formula	symmetry	case	method	remark	result
TaMoSe₄	#6	2D form, 1 ML	HSE12s	-	density of states within about 0.2 eV of the Fermi level 0.385 states/eV per atom
NbSiSe	P4/nmm	sheet, 1 layer	LDA	-	density of states within about 0.2 eV of the Fermi level 0.417 states/eV per atom
Ag2ClF2	Fddd	-	HSE06	-	density of states within about 0.2 eV of the Fermi level 0.445 states/eV per atom
(100) ScSbTe surface	#62	d_slab = 15.0 Å	PBEsol	-	density of states within about 0.2 eV of the Fermi level 0.340 states/eV per atom
SrCaF2	R-3m	-	r2SCAN+SOC	-	density of states within about 0.2 eV of the Fermi level 0.207 states/eV per atom; mean Fermi velocity 2.863 10⁵ m/s
(010) Pd₄Ni₂Ge₂Si surface	#38	d_slab = 16.3 Å	HSE06	-	density of states within about 0.2 eV of the Fermi level 0.204 states/eV per atom
Rh₈Ni	#139	-	HISS	-	density of states within about 0.2 eV of the Fermi level 0.948 states/eV per atom
SrNi2Si	Pmmn	(100) surface, 6.0 Å film	r2SCAN+rVV10	-	density of states within about 0.2 eV of the Fermi level 0.621 states/eV per atom
Cu2Al	-	(001) film, about 8 Å thick ({0001} on the underlying hexagonal axes), with Ti for the outermost Al	TM	-	density of states within about 0.2 eV of the Fermi level 0.521 states/eV per atom
(100) WFe₂Ni surface	#119	d_slab = 7.2 Å	r2SCAN	-	density of states within about 0.2 eV of the Fermi level 0.804 states/eV per atom; spin polarisation near the Fermi level -45.69 %; largest spin moment on one atom 3.078 μB
(101̄0) YNi₄GaAl₂ surface	#166	d_slab = 3.5 Å	HSE06	-	density of states within about 0.2 eV of the Fermi level 0.504 states/eV per atom
(001) Sn₂HgBi₂ surface	#2	d_slab = 17.2 Å	OFR2	-	density of states within about 0.2 eV of the Fermi level 0.468 states/eV per atom
(100) Nb₈In surface	#139	d_slab = 4.9 Å	HSE06	doubtful	density of states within about 0.2 eV of the Fermi level 0.630 states/eV per atom
(101̄0) V₃Cr₃Ge₂ surface	#155	d_slab = 9.4 Å	HSE06	-	density of states within about 0.2 eV of the Fermi level 0.466 states/eV per atom
(101̄0) YPt₂Sn surface	#194	d_slab = 11.7 Å	PBEsol	-	density of states within about 0.2 eV of the Fermi level 0.492 states/eV per atom
Rh₄Pt₅	-	(110) slab, t_film ≈ 12 Å, surface ∥ parent {100}_cubic	HSE06	-	density of states within about 0.2 eV of the Fermi level 1.088 states/eV per atom